Simulation summary

With binary-encounter-Bethe (BEB) theory on G0W0 levels//ωB97X-D3(BJ), we obtain for gaseous HC3N (name: cyanoacetylene) (remark: not checked against measurements) an electron-impact ionization rate coefficient (Maxwellian electrons, kT = 2 eV) of 8.7e-17 m³/s, an electron-impact ionization rate coefficient (Maxwellian electrons, kT = 3 eV) of 9.3e-16 m³/s, an electron-impact ionization rate coefficient (Maxwellian electrons, kT = 5 eV) of 7.3e-15 m³/s and an electron-impact ionization rate coefficient (Maxwellian electrons, kT = 10 eV) of 4.3e-14 m³/s.
Calculations on gaseous NiOCl (name: chlorooxonickel) with binary-encounter-Bethe (BEB) theory on G0W0 levels//ωB97X-D3(BJ) (remark: not checked against measurements) yield an electron-impact ionization rate coefficient (Maxwellian electrons, kT = 2 eV) of 1.2e-16 m³/s, an electron-impact ionization rate coefficient (Maxwellian electrons, kT = 3 eV) of 1.2e-15 m³/s, an electron-impact ionization rate coefficient (Maxwellian electrons, kT = 5 eV) of 8.8e-15 m³/s and an electron-impact ionization rate coefficient (Maxwellian electrons, kT = 10 eV) of 4.9e-14 m³/s.
With binary-encounter-Bethe (BEB) theory on G0W0 levels//ωB97X-D3(BJ), we obtain for gaseous N2F4 (name: tetrafluorohydrazine) (remark: not checked against measurements) an electron-impact ionization rate coefficient (Maxwellian electrons, kT = 2 eV) of 2.1e-17 m³/s, an electron-impact ionization rate coefficient (Maxwellian electrons, kT = 3 eV) of 3.3e-16 m³/s, an electron-impact ionization rate coefficient (Maxwellian electrons, kT = 5 eV) of 3.7e-15 m³/s and an electron-impact ionization rate coefficient (Maxwellian electrons, kT = 10 eV) of 3e-14 m³/s.
With binary-encounter-Bethe (BEB) theory on G0W0 levels//ωB97X-D3(BJ), we obtain for gaseous PdCp(NH2) (name: amido(cyclopentadienyl)palladium) (remark: not checked against measurements) an electron-impact ionization rate coefficient (Maxwellian electrons, kT = 2 eV) of 1.2e-15 m³/s, an electron-impact ionization rate coefficient (Maxwellian electrons, kT = 3 eV) of 7.5e-15 m³/s, an electron-impact ionization rate coefficient (Maxwellian electrons, kT = 5 eV) of 3.9e-14 m³/s and an electron-impact ionization rate coefficient (Maxwellian electrons, kT = 10 eV) of 1.7e-13 m³/s.
Calculations on gaseous GaCl(OH) (name: chloro(hydroxo)gallium) with binary-encounter-Bethe (BEB) theory on G0W0 levels//ωB97X-D3(BJ) (remark: not checked against measurements) yield an electron-impact ionization rate coefficient (Maxwellian electrons, kT = 2 eV) of 2.2e-16 m³/s, an electron-impact ionization rate coefficient (Maxwellian electrons, kT = 3 eV) of 1.8e-15 m³/s, an electron-impact ionization rate coefficient (Maxwellian electrons, kT = 5 eV) of 1.2e-14 m³/s and an electron-impact ionization rate coefficient (Maxwellian electrons, kT = 10 eV) of 5.9e-14 m³/s.
Calculations on gaseous ScH(NHMe)2 (name: hydridobis(methylamido)scandium) with binary-encounter-Bethe (BEB) theory on G0W0 levels//ωB97X-D3(BJ) (remark: not checked against measurements) yield an electron-impact ionization rate coefficient (Maxwellian electrons, kT = 2 eV) of 7.5e-16 m³/s, an electron-impact ionization rate coefficient (Maxwellian electrons, kT = 3 eV) of 5e-15 m³/s, an electron-impact ionization rate coefficient (Maxwellian electrons, kT = 5 eV) of 2.8e-14 m³/s and an electron-impact ionization rate coefficient (Maxwellian electrons, kT = 10 eV) of 1.3e-13 m³/s.
With binary-encounter-Bethe (BEB) theory on G0W0 levels//ωB97X-D3(BJ), we obtain for gaseous SeOF4 (name: tetrafluorooxoselenium) (remark: not checked against measurements) an electron-impact ionization rate coefficient (Maxwellian electrons, kT = 2 eV) of 2.2e-17 m³/s, an electron-impact ionization rate coefficient (Maxwellian electrons, kT = 3 eV) of 3.6e-16 m³/s, an electron-impact ionization rate coefficient (Maxwellian electrons, kT = 5 eV) of 4.2e-15 m³/s and an electron-impact ionization rate coefficient (Maxwellian electrons, kT = 10 eV) of 3.5e-14 m³/s.
With binary-encounter-Bethe (BEB) theory on G0W0 levels//ωB97X-D3(BJ), we obtain for gaseous SiMe(NC4H8) (name: methyl(pyrrolidino)silicon) (remark: not checked against measurements) an electron-impact ionization rate coefficient (Maxwellian electrons, kT = 2 eV) of 9.1e-16 m³/s, an electron-impact ionization rate coefficient (Maxwellian electrons, kT = 3 eV) of 5.9e-15 m³/s, an electron-impact ionization rate coefficient (Maxwellian electrons, kT = 5 eV) of 3.3e-14 m³/s and an electron-impact ionization rate coefficient (Maxwellian electrons, kT = 10 eV) of 1.5e-13 m³/s.
With binary-encounter-Bethe (BEB) theory on G0W0 levels//ωB97X-D3(BJ), we obtain for gaseous Sn(CH2Ph)Cl3 (name: (benzyl)trichlorotin) (remark: not checked against measurements) an electron-impact ionization rate coefficient (Maxwellian electrons, kT = 2 eV) of 7.5e-16 m³/s, an electron-impact ionization rate coefficient (Maxwellian electrons, kT = 3 eV) of 6.3e-15 m³/s, an electron-impact ionization rate coefficient (Maxwellian electrons, kT = 5 eV) of 4.1e-14 m³/s and an electron-impact ionization rate coefficient (Maxwellian electrons, kT = 10 eV) of 2.2e-13 m³/s.
With binary-encounter-Bethe (BEB) theory on G0W0 levels//ωB97X-D3(BJ), we obtain for gaseous NiF(OH) (name: fluoro(hydroxo)nickel) (remark: not checked against measurements) an electron-impact ionization rate coefficient (Maxwellian electrons, kT = 2 eV) of 5.8e-17 m³/s, an electron-impact ionization rate coefficient (Maxwellian electrons, kT = 3 eV) of 6.6e-16 m³/s, an electron-impact ionization rate coefficient (Maxwellian electrons, kT = 5 eV) of 5.4e-15 m³/s and an electron-impact ionization rate coefficient (Maxwellian electrons, kT = 10 eV) of 3.4e-14 m³/s.
With binary-encounter-Bethe (BEB) theory on G0W0 levels//ωB97X-D3(BJ), we obtain for gaseous SiF3(OMe) (name: trifluoro(methoxy)silane) (remark: not checked against measurements) an electron-impact ionization rate coefficient (Maxwellian electrons, kT = 2 eV) of 4e-17 m³/s, an electron-impact ionization rate coefficient (Maxwellian electrons, kT = 3 eV) of 5.6e-16 m³/s, an electron-impact ionization rate coefficient (Maxwellian electrons, kT = 5 eV) of 5.8e-15 m³/s and an electron-impact ionization rate coefficient (Maxwellian electrons, kT = 10 eV) of 4.4e-14 m³/s.
Calculations on gaseous AsMe2(SiMe3) (name: dimethyl(trimethylsilyl)arsine) with binary-encounter-Bethe (BEB) theory on Hartree-Fock orbitals with an ωB97M-V threshold (remark: not checked against measurements) yield an electron-impact ionization rate coefficient (Maxwellian electrons, kT = 2 eV) of 9e-16 m³/s, an electron-impact ionization rate coefficient (Maxwellian electrons, kT = 3 eV) of 5.9e-15 m³/s, an electron-impact ionization rate coefficient (Maxwellian electrons, kT = 5 eV) of 3.4e-14 m³/s and an electron-impact ionization rate coefficient (Maxwellian electrons, kT = 10 eV) of 1.6e-13 m³/s.
With binary-encounter-Bethe (BEB) theory on G0W0 levels//ωB97X-D3(BJ), we obtain for gaseous SF2Br (name: bromodifluorosulfur) (remark: not checked against measurements) an electron-impact ionization rate coefficient (Maxwellian electrons, kT = 2 eV) of 1.2e-16 m³/s, an electron-impact ionization rate coefficient (Maxwellian electrons, kT = 3 eV) of 1.2e-15 m³/s, an electron-impact ionization rate coefficient (Maxwellian electrons, kT = 5 eV) of 9.4e-15 m³/s and an electron-impact ionization rate coefficient (Maxwellian electrons, kT = 10 eV) of 5.5e-14 m³/s.
With binary-encounter-Bethe (BEB) theory on G0W0 levels//ωB97X-D3(BJ), we obtain for gaseous ScFCl2 (name: dichlorofluoroscandium) (remark: not checked against measurements) an electron-impact ionization rate coefficient (Maxwellian electrons, kT = 2 eV) of 1.7e-16 m³/s, an electron-impact ionization rate coefficient (Maxwellian electrons, kT = 3 eV) of 1.8e-15 m³/s, an electron-impact ionization rate coefficient (Maxwellian electrons, kT = 5 eV) of 1.4e-14 m³/s and an electron-impact ionization rate coefficient (Maxwellian electrons, kT = 10 eV) of 7.6e-14 m³/s.
With binary-encounter-Bethe (BEB) theory on G0W0 levels//ωB97X-D3(BJ), we obtain for gaseous LuH3 (name: lutetium trihydride) (remark: not checked against measurements) an electron-impact ionization rate coefficient (Maxwellian electrons, kT = 2 eV) of 3.5e-16 m³/s, an electron-impact ionization rate coefficient (Maxwellian electrons, kT = 3 eV) of 2.5e-15 m³/s, an electron-impact ionization rate coefficient (Maxwellian electrons, kT = 5 eV) of 1.3e-14 m³/s and an electron-impact ionization rate coefficient (Maxwellian electrons, kT = 10 eV) of 5.7e-14 m³/s.
With binary-encounter-Bethe (BEB) theory on G0W0 levels//ωB97X-D3(BJ), we obtain for gaseous AlMe2(OEt) (name: ethoxodimethylaluminium) (remark: not checked against measurements) an electron-impact ionization rate coefficient (Maxwellian electrons, kT = 2 eV) of 3.3e-16 m³/s, an electron-impact ionization rate coefficient (Maxwellian electrons, kT = 3 eV) of 3e-15 m³/s, an electron-impact ionization rate coefficient (Maxwellian electrons, kT = 5 eV) of 2.1e-14 m³/s and an electron-impact ionization rate coefficient (Maxwellian electrons, kT = 10 eV) of 1.2e-13 m³/s.
With binary-encounter-Bethe (BEB) theory on G0W0 levels//ωB97X-D3(BJ), we obtain for gaseous Ir(acac)(C2H4) (name: (acetylacetonato)(ethylene)iridium) (remark: not checked against measurements) an electron-impact ionization rate coefficient (Maxwellian electrons, kT = 2 eV) of 2.2e-15 m³/s, an electron-impact ionization rate coefficient (Maxwellian electrons, kT = 3 eV) of 1.2e-14 m³/s, an electron-impact ionization rate coefficient (Maxwellian electrons, kT = 5 eV) of 5.6e-14 m³/s and an electron-impact ionization rate coefficient (Maxwellian electrons, kT = 10 eV) of 2.4e-13 m³/s.
With binary-encounter-Bethe (BEB) theory on G0W0 levels//ωB97X-D3(BJ), we obtain for gaseous Mg(OH)2 (name: dihydroxomagnesium) (remark: not checked against measurements) an electron-impact ionization rate coefficient (Maxwellian electrons, kT = 2 eV) of 1.7e-16 m³/s, an electron-impact ionization rate coefficient (Maxwellian electrons, kT = 3 eV) of 1.4e-15 m³/s, an electron-impact ionization rate coefficient (Maxwellian electrons, kT = 5 eV) of 9.4e-15 m³/s and an electron-impact ionization rate coefficient (Maxwellian electrons, kT = 10 eV) of 4.8e-14 m³/s.
With binary-encounter-Bethe (BEB) theory on G0W0 levels//ωB97X-D3(BJ), we obtain for gaseous Hf(CH2tBu)Cl3 (name: trichloro(neopentyl)hafnium) (remark: not checked against measurements) an electron-impact ionization rate coefficient (Maxwellian electrons, kT = 2 eV) of 5e-16 m³/s, an electron-impact ionization rate coefficient (Maxwellian electrons, kT = 3 eV) of 4.9e-15 m³/s, an electron-impact ionization rate coefficient (Maxwellian electrons, kT = 5 eV) of 3.6e-14 m³/s and an electron-impact ionization rate coefficient (Maxwellian electrons, kT = 10 eV) of 2e-13 m³/s.
With binary-encounter-Bethe (BEB) theory on G0W0 levels//ωB97X-D3(BJ), we obtain for gaseous TaCl5(py) (name: pentachloro(pyridine)tantalum) (remark: not checked against measurements) an electron-impact ionization rate coefficient (Maxwellian electrons, kT = 2 eV) of 7.6e-16 m³/s, an electron-impact ionization rate coefficient (Maxwellian electrons, kT = 3 eV) of 6.9e-15 m³/s, an electron-impact ionization rate coefficient (Maxwellian electrons, kT = 5 eV) of 4.8e-14 m³/s and an electron-impact ionization rate coefficient (Maxwellian electrons, kT = 10 eV) of 2.5e-13 m³/s.
With binary-encounter-Bethe (BEB) theory on G0W0 levels//ωB97X-D3(BJ), we obtain for gaseous YEt2(OH) (name: diethyl(hydroxo)yttrium) (remark: not checked against measurements) an electron-impact ionization rate coefficient (Maxwellian electrons, kT = 2 eV) of 1.1e-15 m³/s, an electron-impact ionization rate coefficient (Maxwellian electrons, kT = 3 eV) of 6.6e-15 m³/s, an electron-impact ionization rate coefficient (Maxwellian electrons, kT = 5 eV) of 3.5e-14 m³/s and an electron-impact ionization rate coefficient (Maxwellian electrons, kT = 10 eV) of 1.6e-13 m³/s.
Calculations on gaseous ZnCl(acac) (name: (acetylacetonato)chlorozinc) with binary-encounter-Bethe (BEB) theory on G0W0 levels//ωB97X-D3(BJ) (remark: not checked against measurements) yield an electron-impact ionization rate coefficient (Maxwellian electrons, kT = 2 eV) of 4.2e-16 m³/s, an electron-impact ionization rate coefficient (Maxwellian electrons, kT = 3 eV) of 3.5e-15 m³/s, an electron-impact ionization rate coefficient (Maxwellian electrons, kT = 5 eV) of 2.4e-14 m³/s and an electron-impact ionization rate coefficient (Maxwellian electrons, kT = 10 eV) of 1.3e-13 m³/s.
Calculations on gaseous Ti(OMe)4(OH2) (name: aquatetramethoxotitanium) with binary-encounter-Bethe (BEB) theory on G0W0 levels//ωB97X-D3(BJ) (remark: not checked against measurements) yield an electron-impact ionization rate coefficient (Maxwellian electrons, kT = 2 eV) of 5.4e-16 m³/s, an electron-impact ionization rate coefficient (Maxwellian electrons, kT = 3 eV) of 4.6e-15 m³/s, an electron-impact ionization rate coefficient (Maxwellian electrons, kT = 5 eV) of 3.1e-14 m³/s and an electron-impact ionization rate coefficient (Maxwellian electrons, kT = 10 eV) of 1.7e-13 m³/s.
With binary-encounter-Bethe (BEB) theory on G0W0 levels//ωB97X-D3(BJ), we obtain for gaseous In(OSiH3) (name: (siloxo)indium) (remark: not checked against measurements) an electron-impact ionization rate coefficient (Maxwellian electrons, kT = 2 eV) of 3.4e-16 m³/s, an electron-impact ionization rate coefficient (Maxwellian electrons, kT = 3 eV) of 2.6e-15 m³/s, an electron-impact ionization rate coefficient (Maxwellian electrons, kT = 5 eV) of 1.6e-14 m³/s and an electron-impact ionization rate coefficient (Maxwellian electrons, kT = 10 eV) of 7.8e-14 m³/s.